Task: estimate the HSE result for an O vacancy near the amorphous SiO2/β-Ga2O3(-201) interface (site with 4 Ga nearest neighbours, 6.1 Å into β-Ga2O3 from interface 2) (remark: one site in one model; shallow levels aren't counted).
Answer: most stable charge state q with Fermi level at the valence-band maximum of β-Ga2O3 2 e and favored defect charge state with the Fermi level at EC of β-Ga2O3 0.00 e